{"compound": "MgYAu2Cd2", "space_group": "No. 164", "method": "r2SCAN meta-GGA", "lowest optical phonon at the zone centre (negative if imaginary) [cm⁻¹]": 47.05}
{"compound": "RaSr2Se3", "space_group": "No. 164", "method": "PET-MAD-S 1.6 (machine-learned potential)", "lowest optical phonon at the zone centre (negative if imaginary) [cm⁻¹]": 58.73}